CuSr2O2I [R-3m] / DFT-PBEsol / formation energy from the elements: -2.05 eV per atom
Ir2Ta [Cmmm] / PET-OMat-S (machine-learned potential) / formation energy from the elements: -0.65 eV per atom
CdLiKSe2 [C2/m] / DFT (LDA) / formation energy from the elements: -1.00 eV per atom
Mo2RuSiN2 [P4mm] / RPA@r²SCAN / formation energy from the elements: -0.14 eV per atom